Formula & Symmetry & System & Theory & Result \\
\hline
V2Ru3Zn & P4/mmm & ε_[001] = -0.8%, uniaxial & DFT-r2SCAN & mean density of states in a window of roughly ±0.2 eV centred on E_F 0.628 states/eV per atom; strain energy 0.728 meV per atom; σ (uniaxial, tension positive) -2.141 GPa \\
Nb4C3N & P4/mmm & with the lattice vectors of Hf4C3N & DFT-PBEsol & mean density of states in a window of roughly ±0.2 eV centred on E_F 0.446 states/eV per atom \\
ordered Ta1.5Nb0.5Ni & Fmm2 & - & DFT-PBEsol & mean density of states in a window of roughly ±0.2 eV centred on E_F 1.028 states/eV per atom \\
ordered Ga1.5Al0.5NP & P3m1 & with the lattice vectors of Ga3AlN2As2 & DFT-HSE06 & mean density of states in a window of roughly ±0.2 eV centred on E_F 0.037 states/eV per atom \\